First-principles data

When TiCuKSe3 [P21/m] is calculated with r2SCAN meta-GGA, the CBM effective mass is 1.20 m₀.
When USc2Tl3Se6 [C2/m] is calculated with r²SCAN+rVV10, the CBM effective mass is 1.30 m₀.
We ran r2SCAN meta-GGA on Mg3AgZn [Cmcm] and found that its minimum magnesium–silver bond distance d_min is 2.81 Å and its minimum magnesium–zinc bond distance d_min is 2.83 Å.
We ran r²SCAN+rVV10 on Ce3Rb4SbSe8 [R-3m] and found that its antimony electric field gradient (Vzz) is -3.23 ×10²¹ V/m², its EFG asymmetry parameter η at the Sb site is 0.00, its modulus of the antimony nuclear quadrupole coupling e²Qq/h is 42.5 MHz and its highest nuclear quadrupole resonance frequency of antimony is 12.7 MHz.
We ran r²SCAN+rVV10 on C6H6N2O2S [P21/c] and found that its distance to the convex hull is 224 meV atom⁻¹, its E_coh is 4.88 eV/atom and its density is 1.66 g/cc.
We ran HSE06 hybrid DFT on Hg2NaCs3Cl8 [P-3m1] and found that its computed Eg^dir is 4.18 eV, its computed band-gap energy (incl. SOC) is 4.13 eV and its computed min. direct gap (incl. SOC) is 4.13 eV.
When VAuTe4 [P21/c] is calculated with r²SCAN+rVV10, the worst-axis resistivity scaling figure of merit ρ0 × λ is 112 ×10⁻¹⁶ Ω m² and the charge-current spin polarization Pj is -27 %.
When Mn2Co2NiRhGa2 [P-4m2] is calculated with r2SCAN meta-GGA, the elastic constant C11 is 326 GPa, the elastic constant C12 is 59.0 GPa, the elastic constant C13 is 151 GPa, the elastic constant C33 is 233 GPa, the elastic constant C44 is 134 GPa and the elastic constant C66 is 47.1 GPa.
We ran r2SCAN meta-GGA on V2ScBaO8 [P-3m1] and found that its density of states at the Fermi level is 0.46 per eV per atom.
When SnPt5 [C2/m] is calculated with r2SCAN meta-GGA, the lightness (L*) is 84, the a* (CIELAB colour) is -1, the CIELAB b* is 6 and the chroma C* is 6.
When Zn2Pd5La5 [C2/m] is calculated with r2SCAN meta-GGA, the optical dielectric constant (real part, 633 nm) is -4.4 and the ε2 at 633 nm is 14.
When LaHO [P4/nmm] is calculated with r2SCAN meta-GGA, the shear modulus μ is 54.0 GPa, the modulus of elasticity is 138 GPa, the Poisson's ratio (μ) is 0.27, the density is 5.56 g/cc, the B is 102 GPa and the universal anisotropy is 0.02.
We ran r2SCAN meta-GGA on Mg2LaSi2 [I4/mmm] and found that its lightness (L*) is 76, its a* (CIELAB colour) is -1, its CIELAB b* is 4 and its chroma C* is 4.
We ran r²SCAN+rVV10 on Ba2PdSn [R3m] and found that its minimum palladium–tin bond distance d_min is 2.73 Å, its minimum barium–palladium bond distance d_min is 3.46 Å and its minimum barium–tin bond distance d_min is 3.46 Å.
We ran r²SCAN+U on PuBiLi2O6 [R-3] and found that its distance to the convex hull is 85 meV atom⁻¹ and its density is 7.24 g/cc.
We ran r²SCAN+rVV10 on Sn3TeSe2 [Immm] and found that its volume is 28.5 Å3/atom.